Computed values

We ran r²SCAN+D3(BJ) on an ultrathin sheet of 1T-hafnium(IV) selenide (P-3m1) (3 layers thick) and found that its VBM depth below vacuum is 5.9 eV.

When the (111) facet of cubic calcium difluoride (12.6 Å slab) is calculated with PBE, the VBM depth below vacuum is 8.0 eV. When CaF2 (Fm-3m) is measured, the ionisation energy is 11.96 eV (printed as work function, counted from valence band top).

We ran PBEsol on the (010) facet of orthorhombic cadmium orthostannate (14.9 Å slab) and found that its VBM depth below vacuum is 5.9 eV.

When the (11-20) facet of AlInCTe (R3m) (7.7 Å slab) is calculated with LDA, the VBM depth below vacuum is 4.9 eV.

We ran HSE06 on the (100) facet of PdSeS (Pca2₁) (11.5 Å slab) and found that its VBM depth below vacuum is 5.2 eV.

We ran LDA on the (010) surface of YScN2 (C2/m) (6.6 Å film) and found that its VBM depth below vacuum is 3.0 eV.

We ran HSE06@PBE on an ultrathin sheet of ordered W₀.₅Mo₀.₅S₂ (Pmmn) (2 layers thick) and found that its VBM depth below vacuum is 5.6 eV.

We ran PW91 on the (100) facet of ferroelectric orthorhombic hafnium dioxide (10.4 Å slab) and found that its VBM depth below vacuum is 7.2 eV.

We ran PBE on the (010) facet of yttrium orthoniobate (Imm2) (13.2 Å slab) and found that its VBM depth below vacuum is 6.6 eV.

When a (100) film of ZrO2 (about 8 Å thick) is calculated with HSE06@PBE, the VBM depth below vacuum is 8.5 eV.

We ran PBE on the (100) surface of Sr2HfZrO6 (I4/m) (8.7 Å film) and found that its VBM depth below vacuum is 5.8 eV.

We ran PBEsol on the (10-11) surface of Rb2O (R-3m) (7.3 Å film) and found that its VBM depth below vacuum is 1.8 eV.

When the (010) surface of Cd2ZnSTe2 (Cm) (4.4 Å film) is calculated with PBE, the VBM depth below vacuum is 5.6 eV.

We ran HSE06 on the (110) facet of diamond (carbon) (H-terminated 11.4 Å slab) and found that its VBM depth below vacuum is 3.7 eV.

When the (11-20) facet of ordered PbS₀.₈Se₀.₂ (R-3m) (8.4 Å slab) is calculated with PBE, the VBM depth below vacuum is 4.6 eV.

When the (001) facet of NaCl-type silver(I) chloride (8.2 Å slab) is calculated with HSE03, the VBM depth below vacuum is 6.1 eV. In the lab, AgCl (Fm-3m) shows an ionisation energy of 6 eV (photoemission threshold).

We ran LDA on the (101) facet of ordered Mg₂Si₀.₅Ge₀.₅ (P4/mmm) (3.6 Å slab) and found that its VBM depth below vacuum is 3.7 eV.

When the (010) surface of LiSrSb (Pnma) (7.1 Å film) is calculated with PBE0@PBE, the VBM depth below vacuum is 4.0 eV.

We ran PBEsol on the (001) facet of KSbO₂ (C2/c) (4.6 Å slab) and found that its VBM depth below vacuum is 4.5 eV.

We ran PBE on an ultrathin sheet of ordered Al₀.₁₂₅Ga₀.₈₇₅Te₀.₂₅Se₀.₂₅S₀.₅ (remark: doubtful) and found that its VBM depth below vacuum is 5.4 eV.

When the (0001) surface of α-quartz SiO2 (P3121) (7.3 Å film) is calculated with RPBE, the VBM depth below vacuum is 8.3 eV. Experiment gives SiO2 (amorphous) an ionisation energy of 9.4 eV.

When the (11-20) facet of CuPt-ordered Ga₀.₅Al₀.₅As (8.0 Å slab) is calculated with PBE, the VBM depth below vacuum is 5.1 eV.

When the (010) surface of ZnWO4 (P2/c) (17.5 Å film) is calculated with vdW-DF-cx, the VBM depth below vacuum is 7.2 eV.

When the (11-20) facet of Si₂CGe (P3m1) (6.9 Å slab) is calculated with PBEsol, the VBM depth below vacuum is 4.6 eV.